DFT results

compound  space group  experiment  functional  formation energy from the elements [eV atom⁻¹]
SrGa2As2O7  R32  -  r2SCAN meta-GGA  -2.01
LiLaPd2  #225  -  DFT (PBEsol)  -0.49
B1 LaP  -  formation enthalpy -72.2 kcal/mol (NaCl type)  HSE06 hybrid DFT  -1.79
Ga2S3  #44  Ga2S3 (Cc): formation enthalpy -516.3 kJ/mol (298 K)  DFT (PBEsol)  -0.68
LiReN2  #194  -  r²SCAN+rVV10  -0.71
NaLi2Bi  Fm-3m  -  r2SCAN meta-GGA  -0.60
Pb2(CO3)(SeO3)  #160  -  r²SCAN+rVV10  -1.29
LiCaRhH6  #216  -  r2SCAN meta-GGA  -0.58
RbTaWN4  #7  -  r2SCAN meta-GGA  -0.84
CsNbO3  #38  -  r²SCAN+rVV10  -2.65
Lu5YCu4  #99  -  r2SCAN meta-GGA  -0.19
zircon LuVO4  -  -  r²SCAN+rVV10  -3.29